compound  symmetry  system  method  remark  result
VSnS₄(001) surface  No. 14  6.2 Å film  r2SCAN  -  surface energy 0.2 J m-2
ordered GaP₀.₆Sb₀.₄  No. 44  -  PET-OMat-S (machine-learned potential)  -  V/N 24 A^3/atom
Sc₃Zn₄Si₂  No. 157  In_Si, 1 in 6  r2SCAN  -  ΔE_sub 1.0 eV
RbKLu2P2O  I4mm  -  r2SCAN  -  V/N 25 A^3/atom
BaRu2BP  I4mm  (100) surface, 4.0 Å film  PBEsol  doubtful  density of electronic states g(E) within roughly 0.2 eV on either side of the Fermi level 0.545 states/eV per atom
Sc₂MnTiO₆  No. 146  Cr_Mn, 1 in 4  r2SCAN  -  total spin moment ms of the cell 19 Bohr magnetons; highest spin magnetic moment among all atomic sites 4.202 Bohr magnetons
rhombohedral Al₄C₃  No. 166  Sb_C (5-fold site), 1 in 27  PBEsol  -  ΔE_sub 5.6 eV
CoCuSn₂(112̄0) surface  No. 187  10.0 Å film  HSE12s  doubtful: it includes the strain energy of another functional's geometry  surface energy -0.7 J m-2